Computed values

BiSbTe3 (P2/m), Zr on Bi's site, an ordered alloy by r²SCAN+rVV10 -> minimum Zr–Te interatomic distance in charge state +1 2.94 Å, distance of the Zr atom from the lattice site, charge +1 0.19 Å
2H-MoTe2 (P6_3/mmc), substitutional zirconium impurity at the molybdenum site by r²SCAN+rVV10 -> minimum Zr–Te interatomic distance in charge state 0 2.81 Å, distance of the Zr atom from the lattice site, charge 0 0.02 Å, minimum Zr–Te interatomic distance in charge state -1 2.82 Å, distance of the Zr atom from the lattice site, charge -1 0.03 Å